Calculated properties

Compound & Symmetry & System & Functional & Remark & Result \\
\hline
Ge2 Pt3 Si2 & P$\bar{1}$ & - & HSE06 hybrid DFT & - & density of states within about 0.4 eV of the Fermi level 0.244 states/eV per atom \\
H4CuBO4Cl & P4/n & Al substituting for B, 1 in 4 & HSE06 hybrid DFT & - & calculated gap between filled and empty levels 3.670 eV; net spin moment of the cell 4 μB; largest spin moment on one atom 0.805 μB \\
Pd2 Rh1 & I4/mmm & - & PBEsol+DMFT & - & largest lasting moment of a d shell in the paramagnet 0.414 μB; largest instantaneous moment of a d shell 1.338 μB \\
Co2NiCuAl4 & Amm2 & In substituting for Al (site 1 of 2), 1 in 16 & GGA-PBEsol & - & substitution energy 1.58 eV \\
Ag1 Cu1 Sr1 (100) & I$\bar{4}$m2 & 8.5 Å thick layer & HSE06 hybrid DFT & - & work function 3.05 eV \\
Ba1 Ca1 Mn1 Te3 & Cmcm & - & TM & not the ground state & largest spin moment on one atom 4.218 μB \\
Nb2 Pd1 Te6 & C2/m & two-dimensional crystal, number of layers: 2 & mTASK & - & density of states within about 0.2 eV of the Fermi level 0.223 states/eV per atom \\
Ir2 Ru1 W3 (101) & P4/mmm & 8.0 Å thick layer & r²SCAN+SOC & - & work function 4.67 eV \\
hexagonal GaTe & P63/mmc & Mg substituting for Te, 1 in 16 & MACE-MPA-0+D3(BJ) (machine-learned potential) & - & substitution energy 1.52 eV \\
barium cobaltite (100) & Cmcm & 11.4 Å thick layer & HSEsol & doubtful: this k-mesh is coarse for a metal & ionization potential 5.87 eV \\
Pt1 Rh1 Ru3 & P3m1 & Ga dopant on a Pt site (next to 6 Pt, 3 Rh and 3 Ru), dopant: Ga, 16.7% & r2SCAN meta-GGA & - & density of states within about 0.4 eV of the Fermi level 0.999 states/eV per atom \\
Mo1 S3 Se1 Ta1 & Pmc2$_1$ & - & DFT-LDA & doubtful: it includes the strain energy of another functional's geometry & formation energy -1.05 eV per atom \\
Ge3SSeTe & Cm & (010) surface, 5.9 Å film & DFT-LDA & - & calculated band gap 0.52 eV \\
C2 N2 Nb3 Ti1 (100) & I4/mmm & 10.9 Å thick layer & GGA-PBEsol & - & calculated band gap 0.00 eV \\
Ba1 In2 Rh1 (001) & Cmcm & 16.0 Å thick layer & r2SCAN meta-GGA & - & work function 3.67 eV \\
F17 La3 Na3 O1 Sr3 & P1 & - & HISS & doubtful & calculated widest gap near the Fermi level 5.240 eV \\
O3 Sn1 Ti1 & P2$_1$/m & - & r2SCAN meta-GGA & doubtful & mean electron effective mass 3.37 electron masses \\
Co2S25 & P1 & close pair & rVV10 & - & net spin moment of the cell 2 μB; largest spin moment on one atom 1.549 μB; interaction energy of the pair (negative for attraction) -1.053 eV \\
Mn1 Pd10 (001) & C2/m & 11.8 Å thick layer & r2SCAN meta-GGA & - & surface energy 1.83 J/m² \\
Cd4 Mg2 Se5 Te1 & P1 & - & GGA-PBEsol & - & volume 28.5 Å³ per atom \\
Cd1 S2 Te1 Zn2 & Imm2 & Br dopant on a Te site, site fraction 1/5 & GGA-PBEsol & doubtful: it relaxed to a cell whose proportions differ from the given one's by over 8% & substitution energy -0.03 eV \\
F5 K1 N2 O2 S1 & P2$_1$/m & Se dopant on a S site, site fraction 1/4 & DFT-LDA & doubtful: it includes the strain energy of another functional's geometry & substitution energy 2.59 eV \\
L12 FePd$_3$ (311) & - & 6.9 Å thick layer & TM & - & net magnetic moment 1.07 μB per atom \\
Ge3 Sn1 (100) & C2 & 10.4 Å layer with hydrogen surface passivation & DFT-LDA & - & ionization potential 4.40 eV \\
Ru3CuAl4 & Pmmm & neutral Cu vacancy, 32-atom cell & GGA-PBEsol & - & density of states within about 0.4 eV of the Fermi level 0.389 states/eV per atom \\
La2 S3 Se1 & Imm2 & - & GGA-PBEsol & - & hole mass (harmonic mean over directions) 0.644 m_e; energy of mixing from LaSe2 and LaS2 in the Immm structure -15.43 meV/atom \\
In1 O4 Ru1 (001) & P2/c & 7.8 Å thick layer & HSEsol & not the ground state & net magnetic moment 0.28 μB per atom \\
Ca4 Mg1 & Cc & neutral vacant Mg site, 30 atoms per supercell & SOGGA & - & density of states within about 0.4 eV of the Fermi level 1.212 states/eV per atom \\
cesium auride oxide & P6$_3$/mmc & N dopant on an O site, site fraction 1/6 & mBEEF & - & net spin moment of the cell 0.999 μB; largest spin moment on one atom 0.654 μB \\
Ag2 Al1 Y3 (110) & P4/mmm & 10.1 Å thick layer & GGA-PBEsol & - & surface energy 1.19 J/m² \\
LiH2N & C2/c & - & MVS & - & hole mass (harmonic mean over directions) 1.275 m_e \\
Ge1 Mn1 Sc1 (001) & P4/nmm & 13.4 Å thick layer & GGA-PBEsol & - & work function 3.23 eV \\